DFT results

Crystal, Space group, System, Method, Remark, Result
cubic scandium oxide, Ia-3, interstitial argon atom, HSE06, the carriers may be the host's own; a lower state may be missing; the guest may have taken a host atom's site; the host's gap may be too narrow; this method missed its lab check, (2+/0) thermodynamic transition level above the valence band edge 1.43 eV; (2+/0) thermodynamic transition level below the conduction band edge 4.28 eV
clean Mo(110) surface, -, "band of the C-H stretch of CH3 bonded to Al and Mo (the lower in wavenumber of 2 such; one mode per cell) at the reacting site after the step AlMe3 → AlMe2* + Me*, cell covering 1.1 square nanometres", GGA-PBEsol, the product may have lower forms, average interatomic distance in the bonds that stretch 1.142 Å
hexagonal Ti2AlN (titanium aluminum nitride), P63/mmc, "vacancy-mediated migration of manganese, replacing aluminum, with an aluminum-site vacancy as its partner", PBEsol on r2SCAN geometries, not checked against measurements, solute–vacancy binding energy (positive = attractive) -0.05 eV
rutile germanium dioxide, P42/mnm, "technetium substituting for germanium, total magnetic moment 3 μB for q = 0 and 2 μB for q = -1", DD-r2SCAN, -, "generalised configuration coordinate offset ΔQ between the 0 and -1 charge states 0.84 amu^½ Å; max. atomic displacement, 0/-1 0.05 Å"
unpassivated MgO(100) surface, -, "ligand transfer O* + PCl3 → O-PCl2* + Cl*, which hands Cl to a top Mg atom (originally bonded to 5 O), simulation cell with a 1.41 nm² cross-section parallel to the surface", rev-vdW-DF2//r2SCAN+rVV10, not checked against measurements; a higher saddle may lie on the way; the saddle covers only a later part of the step; the saddle may be that of another motion, intrinsic activation energy (relative to the adsorbed reactant) 0.59 eV; saddle-point energy relative to the separated reactants -0.76 eV
antipolar orthorhombic Hf0.5Zr0.5O2 (space group Pbca) in which yttrium substitutes for 6.25% of the cations and hydrogen for 3.12% of the anions, -, "zero pressure, one Hf15Zr15Y2O62H2 SQS", r²SCAN, not checked against measurements, shortest pseudocubic lattice parameter 5.039 Å; intermediate pseudocubic lattice parameter 5.100 Å; longest edge of the pseudocubic cell 5.258 Å
gas-phase addition pathway from WOF4 + Si2H6 to W(SiH3O)(SiH3)F4, -, -, PBE0-D3(BJ)//ωB97X-D3(BJ) (ωB97X-V for some structures), not checked against measurements, enthalpy barrier at 298 K with respect to the free reactants on the singlet potential energy surface 152.9 kJ mol⁻¹
the aqueous oxidation of the Ge-Ge bond of Ge(GeH3)3-GeH3 (a cluster model of germanium) by ClO⁻, -, "3 further explicit waters, etchant at 1 mol/L, one-step oxidation", LC-ωPBE-D3(BJ)/SMD//B3LYP-D4, "this method missed its lab check; the change with temperature is unreliable; only the oxidant's O transfer was searched, and its Cl transfer may be much faster; ωB97M-V's barriers for Ge and SiGe are far above those from measured etch rates", log10 of the pseudo-first-order Eyring rate constant per bond in s⁻¹ at 80 °C and 1 mol/L etchant -9.4
polar orthorhombic (Pca21) Hf0.5Zr0.5O2 with Ga on 12.5% of the cation sites and compensating vacancies on 3.12% of the O sites, -, "(001) film at +2% biaxial strain, one quasi-random Hf14Zr14Ga4O62 cell, lowest unconstrained path found for polarization reversal in 32 formula units", LDA, not checked against measurements; the polar phase is strongly distorted, switching barrier Eb 57.2 meV per formula unit
2H-MoTe2, P63/mmc, "vanadium (V, which isn't a vacancy) on Mo's site", HSE06, -, "V–Te nearest-neighbour bond length for charge 0 2.66 Å; distance of the V atom from the lattice site, charge 0 0.05 Å; V–Te nearest-neighbour bond length for charge -1 2.67 Å; distance of the V atom from the lattice site, charge -1 0.00 Å"
a-In-Zn-O (cation ratio In:Zn = 5:1), -, "O atom (bonded to 3 In and 1 Zn; 3.12 Å from the defect) at an O vacancy (charge 0; the missing O was bonded to 4 In; nearest metals In at 1.9 Å, In at 2.3 Å, In at 2.5 Å, In at 2.7 Å and Zn at 3.1 Å)", r²SCAN, not checked against measurements; a learned potential made the glass; it may ionize in a larger cell; with the core hole its sign may differ, "O 1s binding energy shift in the initial-state approximation, relative to the O mean in the pristine film 0.28 eV; O 1s BE shift (initial state only, same atom, defective minus pristine) 0.12 eV"
added oxygen atom in amorphous Ru80P20, -, "in one cell, at the highest saddle of the easiest endless path, with nearby atoms Ru 1.98, Ru 1.98, Ru 1.98, Ru 2.02, Ru 2.41 Å away", r²SCAN, a learned potential made the glass, net Bader charge of the oxygen atom -0.98 e; approx. partial volume V_O 8.0 Å³; greatest distance moved by a host atom (one of the ruthenium atoms) 0.91 Å
alpha-quartz SiO2, P3221, "Ga on Si's site next to Ga on Si's site, in its lowest form at each charge", r²SCAN, the pair may not be bound; not checked against measurements, "lowest principal value of the elastic dipole tensor for q = -2, EF = E_VBM (positive = expansive) 1.7 eV; intermediate principal value of the elastic dipole tensor (positive = expansive) for charge state -2, Fermi level at the VBM 3.5 eV; maximum principal elastic dipole, charge -2, EF − E_VBM = 0 (positive for expansion) 6.1 eV"
"bare, unpassivated (100) TiN", -, "surface Ti atom (bonded to 5 N, and to C of the adsorbate; 0.1 Å above the adsorbate-free surface's top heavy atom) beside the adsorbed product of the step AlMe3 → AlMe2* + Me*, adsorbate coverage of 0.86 per nm²", PBEsol ΔSCF on r2SCAN+rVV10 geometries, "its lab check passed, but had no case like this; the program warned about the relaxation's electronic state; its calibration, in a metal, may not carry over; the product may have lower forms", "binding energy of the Ti 2p3/2 photoemission line (zero at the Fermi level, calibrated using one measured line) 455.00 eV"
non-crystalline In–Ga–Zn oxide with [In]:[Ga]:[Zn] = 3:2:1, -, "O atom (bonded to 2 In and 1 Ga at 1.86 to 2.10 Å), undefected host, quenched structure no. 5", r²SCAN, such values missed their lab check; a learned potential made the glass, ¹⁷O quadrupole coupling constant (C_Q) 5.31 MHz; quadrupole asymmetry parameter η 0.42
bare Rh(111) surface, -, "ordered monolayer of the alcohol C8H18O (R-OH → RO* + ½ H2, R = octyl), grafting density 4.02 molecules/nm², 1 per simulation cell", r2SCAN+rVV10 on rev-vdW-DF2 geometries, not checked against measurements, "per-molecule reaction energy ΔEr (from the uncoated surface and gaseous reactant, ΔEr < 0 favorable) -1.10 eV; Φ_bare 5.24 eV"